Computed values

* the aqueous cleavage of the Si-O bond of Si(CH3)2(OH)-OH (a cluster model of a low-k organosilicate) by water, 3 further explicit waters, in pure water, an alternative to the lowest path found, direct path with no adduct: LC-ωPBE-D3(BJ)/SMD//B3LYP-D4 (remark: this method missed its lab check) Gibbs free energy of activation ΔG‡ at 25 °C for the greatest climb from the reactants or any previously reached minimum 142.2 kJ/mol
* cleavage of the Si–O bond of a Si(OH)2-O unit in the ring cluster Si(OH)2O(SiH2O)4 (modelling SiO2) by H2F3⁻ in aqueous solution, 3 further explicit waters, etchant at 1 mol/L, associative path: ωB97M-V/SMD//B3LYP-D4 (remark: this method missed its lab check) Gibbs free energy of activation ΔG‡ at 25 °C for the greatest climb from the reactants or any previously reached minimum 36.4 kJ/mol, log10(k_Eyring/s⁻¹) per bond at 25 °C with 1 mol/L etchant 6.4, per-bond log_10(k_TST/L mol⁻¹ s⁻¹) at 25 °C in the dilute limit 6.4
* OH⁻-induced splitting of In(OH)2(H2O)-PH2 (InP model cluster) at its In–P bond under aqueous conditions, 4 further explicit waters, etchant at 1 mol/L, hydrolysis: ωB97M-V/SMD//B3LYP-D4 (remark: this method missed its lab check; the metal has fewer neighbors than in many solids, so may react far more easily than its film; the metal may hold too few waters; ωB97M-V's barriers on metals are below measured ones) Gibbs free energy of activation ΔG‡ at 25 °C for the greatest climb from the reactants or any previously reached minimum 100.1 kJ/mol, log10(k_Eyring/s⁻¹) per bond at 25 °C with 1 mol/L etchant -4.7
* Al-N bond breaking by HF(aq) in AlN modeled as an Al(OH)2(H2O)-NH2 cluster, 3 further explicit waters, etchant at 1 mol/L, a path on which the metal first binds the new group: DLPNO-CCSD(T)/CBS//B3LYP-D4 plus ωB97M-V/SMD solvation (remark: this method missed its lab check; the metal has fewer neighbors than in many solids, so may react far more easily than its film; the metal may hold too few waters; ωB97M-V's barriers on metals are below measured ones) Gibbs free energy of activation ΔG‡ at 25 °C for the greatest climb from the reactants or any previously reached minimum 34.9 kJ/mol, log10(k_Eyring/s⁻¹) per bond at 25 °C with 1 mol/L etchant 6.7
* Si–N bond cleavage by aqueous OH⁻ in the silicon nitride cluster model Si(NH2)2(OH)-NHSiH3, 2 further explicit waters, etchant at 1 mol/L, an alternative to the lowest path found, associative path: DLPNO-CCSD(T)/CBS//B3LYP-D4 plus ωB97M-V/SMD solvation (remark: this method missed its lab check; ωB97M-V's Si-N barriers are far below those from measured etch rates) Gibbs free energy of activation ΔG‡ at 25 °C for the greatest climb from the reactants or any previously reached minimum 66.4 kJ/mol
* Ga-N bond breaking by HF(aq) in GaN modeled as a GaCl2(H2O)-NHGa(OH)2(H2O) cluster, 3 further explicit waters, etchant at 1 mol/L, a path on which the metal first binds the new group: ωB97M-V/C-PCM//B3LYP-D4 (remark: this method missed its lab check; the metal has fewer neighbors than in many solids, so may react far more easily than its film; the metal may hold too few waters; ωB97M-V's barriers on metals are below measured ones; forms with a further bridge, which can be much lower, were left out) Gibbs free energy of activation ΔG‡ at 25 °C for the greatest climb from the reactants or any previously reached minimum 42.7 kJ/mol, log10(k_Eyring/s⁻¹) per bond at 25 °C with 1 mol/L etchant 5.3
* hydrolytic cleavage of the Si-O linkage of Si(CF3)(OH)2-OSiH3 by water, assisted by H3PO4(aq) (cluster model, low-k film or silane monolayer), 3 further explicit waters, etchant at 1 mol/L, associative path: ωB97M-V/C-PCM//B3LYP-D4 (remark: this method missed its lab check) Gibbs free energy of activation ΔG‡ at 25 °C for the greatest climb from the reactants or any previously reached minimum 77.0 kJ/mol, log10(k_Eyring/s⁻¹) per bond at 25 °C with 1 mol/L etchant -0.7
* the aqueous cleavage of the Ge-Si bond of Ge(SiH3)(OH)2-SiH3 (a cluster model of SiGe) by OH⁻, 2 further explicit waters, etchant at 1 mol/L, an alternative to the lowest path found, associative path: ωB97M-V/C-PCM//B3LYP-D4 (remark: this method missed its lab check; ωB97M-V's barriers for Ge and SiGe are far above those from measured etch rates) Gibbs free energy of activation ΔG‡ at 25 °C for the greatest climb from the reactants or any previously reached minimum 56.2 kJ/mol
* rupture of the Si–N bond of Si(NHSiH3)2(NH2)-NH2 (a molecular model of silicon nitride) by the HF2⁻ anion together with the NH4⁺ cation in water, 3 further explicit waters, etchant at 1 mol/L, its parts already together, associative path: ωB97M-V/C-PCM//B3LYP-D4 (remark: this method missed its lab check; ωB97M-V's Si-N barriers are far below those from measured etch rates) ΔG‡ at 25 °C (maximum rise in G from the reactants or any prior on- or off-path minimum) 41.5 kJ/mol, per-bond log10 TST rate (rate in s⁻¹) for 1 M preassociated etchant at T = 25 °C 5.5
* indium–oxygen bond rupture by H2O2 in water, with the oxygen–oxygen bond preserved, for the In(OH)2(H2O)–OSi(OH)3 cluster representing indium silicate, 3 further explicit waters, etchant at 1 mol/L, a path on which the metal first binds the new group: PBE0-D3(BJ)/SMD//B3LYP-D4 (remark: this method missed its lab check; a structure keeps a stray imaginary mode; the metal has fewer neighbors than in many solids, so may react far more easily than its film; the metal may hold too few waters; ωB97M-V's barriers on metals are below measured ones; forms with a further bridge, which can be much lower, were left out) Gibbs free energy of activation ΔG‡ at 25 °C for the greatest climb from the reactants or any previously reached minimum 37.8 kJ/mol, log10(k_Eyring/s⁻¹) per bond at 25 °C with 1 mol/L etchant 6.2
* the aqueous oxidation of the Si-Si bond of SiH(OH)-Si on an edge of a ten-atom cage cut from silicon and capped with H, as on a (100) face (a cluster model of silicon) by H2O2 with HF, 3 further explicit waters, etchant at 1 mol/L, its parts already together, multistep oxidation: r2SCAN-D4/SMD//B3LYP-D4 (remark: this method missed its lab check) Gibbs free energy of activation ΔG‡ at 25 °C for the greatest climb from the reactants or any previously reached minimum 52.6 kJ/mol, per-bond log10 TST rate (rate in s⁻¹) for 1 M preassociated etchant at T = 25 °C 3.6
* H2PO4⁻-induced splitting of TaO(OH)2-OTaO(OH)2 (Ta2O5 model cluster) at its Ta–O bond under aqueous conditions, 3 further explicit waters, etchant at 1 mol/L, a path on which the metal first binds the new group: r2SCAN-D4/SMD//B3LYP-D4 (remark: this method missed its lab check; the metal has fewer neighbors than in many solids, so may react far more easily than its film; the metal may hold too few waters; ωB97M-V's barriers on metals are below measured ones; forms with a further bridge, which can be much lower, were left out) ΔG‡ at 25 °C (maximum rise in G from the reactants or any prior on- or off-path minimum) 57.3 kJ/mol, log10(k_Eyring/s⁻¹) per bond at 25 °C with 1 mol/L etchant 2.8
* Hf-O bond breaking by H3PO4(aq) in HfO2 modeled as a Hf(OH)3-OHf(OH)3 cluster, 2 further explicit waters, etchant at 1 mol/L, an alternative to the lowest path found, a path on which the metal first binds the new group: ωB97M-V/SMD//B3LYP-D4 (remark: this method missed its lab check; the metal has fewer neighbors than in many solids, so may react far more easily than its film; the metal may hold too few waters; ωB97M-V's barriers on metals are below measured ones; forms with a further bridge, which can be much lower, were left out) Gibbs free energy of activation ΔG‡ at 25 °C for the greatest climb from the reactants or any previously reached minimum 52.0 kJ/mol
* aqueous cleavage of the Si-C bond of Si(OH)-CH2 at a corner of the cage Si4(CH2)6, whose other corners bear H (a cluster model of SiC) by acid hydrolysis with H3O⁺, 3 further explicit waters, etchant at 1 mol/L, dissociative path: LC-ωPBE-D3(BJ)/SMD//B3LYP-D4 (remark: this method missed its lab check; probably too high, as the hydronium must stay beside the bond) Gibbs free energy of activation ΔG‡ at 25 °C for the greatest climb from the reactants or any previously reached minimum 160.0 kJ/mol, log10(k_Eyring/s⁻¹) per bond at 25 °C with 1 mol/L etchant -15.2
* Ge-O bond breaking by H2O2(aq), without O-O scission, in GeO modeled as a Ge(OH)-OGeOH cluster, 3 further explicit waters, etchant at 1 mol/L, associative path: ωB97M-V/C-PCM//B3LYP-D4 (remark: this method missed its lab check) ΔG‡ at 25 °C (maximum rise in G from the reactants or any prior on- or off-path minimum) 41.7 kJ/mol, log10(k_Eyring/s⁻¹) per bond at 25 °C with 1 mol/L etchant 5.5
* peroxyacetic acid/HF oxidation of the Ge-Ge bond in Ge(OH)3-GeH3, a cluster model of germanium, in water, 3 further explicit waters, etchant at 1 mol/L, its parts already together, an alternative to the lowest path found, multistep oxidation: PBE0-D3(BJ)/SMD//B3LYP-D4 (remark: this method missed its lab check; ωB97M-V's barriers for Ge and SiGe are far above those from measured etch rates) Gibbs free energy of activation ΔG‡ at 25 °C for the greatest climb from the reactants or any previously reached minimum 86.7 kJ/mol